| Formula | Case | Theory | Remark | Initial-state Ga 1s binding-energy shift (relative to its element's mean in the defect-free film) [eV] | Initial-state Ga 1s binding-energy shift (relative to the same atom without the defect) [eV] |
|---|---|---|---|---|---|
| amorphous-phase InGaZnO4 | Ga atom (bonded to 4 O; to 5 O without the defect; 2.36 Å from the defect) at an O vacancy (charge 0; the missing O was bonded to 2 In, 1 Ga and 1 Zn; nearest metals In at 2.0 Å, In at 2.1 Å, Ga at 2.4 Å, Zn at 2.4 Å and In at 3.2 Å) | r2SCAN | not checked against measurements; a learned potential made the glass; with the core hole its sign may differ | 0.30 | 0.24 |